{"compound": "3C-SiC", "space_group": "F-43m", "system": "vacancy on C's site, charge +2", "method": "r²SCAN", "remark": "a lower structure may have been missed; this charge state may not be the stable one", "d(vac–Si) for the 4 Si atoms closest to the vacancy [Å]": 2.01}
{"compound": "β-silicon nitride", "system": "vacant N lattice site, defect of charge +1 at the 6h site of N", "method": "HSE06", "remark": "its small supercell probably lowers the symmetry; a lower structure may have been missed; this charge state may not be the stable one", "d(vac–Si) for the 2 Si atoms closest to the vacancy [Å]": 1.72, "distance from the vacancy to the 3rd nearest Si atom [Å]": 1.86}